Simulation summary

crystal & system & theory & surface-normal KE of Cl (t = 10.16 fs) [eV] & surface-normal KE of Cl (t = 22.47 fs) [eV] & surface-normal KE of Cl (t = 35.67 fs) [eV] & surface-normal KE of Cl (t = 55.47 fs) [eV] & surface-normal KE of Cl (t = 77.47 fs) [eV] \\
\hline
silicon (100) (clean p(2×2) asymmetric-dimer starting surface, HCl uptake 1.7 nm⁻²) & recoil ejection of Cl from the surface, 5.04 eV primary knock-on atom Cl in the topmost position, 1 Cl–Si bond to the slab, directed along the normal toward vacuum, 1.18 nm² cell, 0 K, one simulation & r²SCAN molecular dynamics & 4.11 & 2.78 & 1.82 & 1.02 & 0.72 \\